r2SCAN+rVV10 gives Hg2CdS3 (Cc) a formation energy per atom of -0.39 eV/atom.

r2SCAN gives FeIr7 (Fm-3m) a formation energy per atom of -0.07 eV/atom.

MS2 gives TaRuBe4 (F-43m) a formation energy per atom of -0.40 eV/atom.

r2SCAN gives ThCr4Al8 (I4/mmm) a formation energy per atom of -0.28 eV/atom.

r2SCAN predicts that paramontroseite VO2 has a formation energy per atom of -2.57 eV/atom. Experiment gives V2O4 (P21/c) a formation enthalpy of -342 kcal/mol (298 K).

r2SCAN predicts that LuCoGa5 (P4/mmm) (no spin) has a formation energy per atom of -0.43 eV/atom.

r2SCAN+rVV10 predicts that Te4O9 (R-3) has a formation energy per atom of -1.10 eV/atom.

r2SCAN gives Na4RhO4 (I4/m) a formation energy per atom of -1.37 eV/atom.